Calculated properties

Compound	System	Method	Shortest adsorbate–surface H–S distance (H of the adsorbate, S of the surface) [angstrom]	net molecular charge in the adsorbed state (Bader partitioning) [e]
bare (110) face of tungsten	H2 adsorbed on a full inhibitor layer of butanethiol (bound by BuSH → C4H9* + S* + ½ H2; 2.7 per nm²), supercell area of 1.48 nm²	r2SCAN+rVV10	3.15	-0.01